First-principles data

GGA-PBEsol run on Cr3CoS4Br4, sheet, +2.4% uniaxial strain along a shortest lattice vector, other dimensions held finished: largest spin moment on one atom = 2.669 μB, energy relative to the unstrained cell = 4.870 meV/atom, uniaxial stress, positive in tension = 2.503 N/m
r²SCAN run on stannite Cu2ZnSnS4, -1.6% uniaxial strain along [001] finished: mean transverse strain = 0.606 %
PBE+D3(BJ) run on Mo2SeTe3, sheet, +1.5% biaxial strain in its plane (remark: doubtful) finished: work function = 4.48 eV
vdW-DF-cx run on LiNbO3-type LiTaO3, +2.4% biaxial strain in the (11-20) plane, other dimensions held finished: mean electron effective mass = 0.81 electron masses